Simulation summary

- Cs2Co2Ga2O7 (C2/m, No. 12): PBE+U largest spin moment on one atom 2.920 μB
- YScN2 (P4/mmm, No. 123): SevenNet-0 (machine-learned potential) elastic constant C44 102.0 GPa, Poisson's ratio (Hill average) 0.274, longitudinal speed of sound in a polycrystal 7.965 km/s, transverse speed of sound in a polycrystal 4.446 km/s, elastic Debye temperature 622.1 K
- ordered HgS0.2Se0.4Te0.4 (Imm2, No. 44): Stillinger-Weber (force field) lowest optical phonon at the zone centre (negative if imaginary) 32.23 cm⁻¹
- TaO2F (P42/mmc, No. 131), at 6 gigapascals: PBE lattice constant a 3.935 Å, lattice constant c 7.702 Å, density 6.458 g/cm³, mean distance to the nearest neighbour 1.947 Å, shortest distance from Ta to its first shell of neighbours 1.925 Å, longest distance from Ta to its first shell of neighbours 1.968 Å
- Ti2YScO6 (P3m1), at 4.5 GPa: SevenNet-0 (machine-learned potential) volume 11 Å³/atom
- Si5C3Ge2 (R3m, No. 160), at 5 gigapascals: LDA (remark: doubtful: the k-mesh, or the interpolation on it, may be too coarse) density of states within about 0.2 eV of the Fermi level 0.204 states/eV per atom
- rutile FeF2: PBE lowest optical phonon at the zone centre (negative if imaginary) 81.64 cm⁻¹
- CsScCl4 (P42/nmc, No. 137), +2% (001) biaxial strain: PBEsol lattice constant a 7.282 Å, lattice constant c 8.738 Å, density 2.291 g/cm³, mean distance to the nearest neighbour 2.524 Å, shortest distance from Cl to its first shell of neighbours 2.324 Å, longest distance from Cl to its first shell of neighbours 2.324 Å